{"formula": "Tl2ThSnS4", "sg": "P2/m", "xc": "r2SCAN+rVV10", "formation energy per atom [eV per atom]": -1.13}
{"formula": "Na5SnAs3", "sg": "P2_1/c", "xc": "DFT (r2SCAN)", "formation energy per atom [eV per atom]": -0.56}
{"formula": "C2H4N8O2Rb2", "sg": "P21/c", "xc": "r2SCAN+rVV10", "conduction-band effective mass along a [m_e]": 2.7, "electron effective mass m_e* along the b direction [m_e]": 14, "conduction-band effective mass normal to the (001) plane [m_e]": 26}
{"formula": "Cs3Fe2Br9", "sg": "P6_3/mmc", "xc": "r2SCAN+U+rVV10", "rigidity modulus [GPa]": 8.9, "Young's modulus [GPa]": 22.5, "negative ratio of transverse to axial strain": 0.26, "volumetric mass density [g/cc]": 4.47, "bulk modulus (K) [GPa]": 15.9, "universal anisotropy index A^U": 0.25}